Computed values

| Crystal | Case | Theory | me* [m_0] |
|---|---|---|---|
| 2H-cadmium(II) iodide | two-dimensional (2D) nanosheet, 2-layer | PBE+D3(BJ) | 0.47 |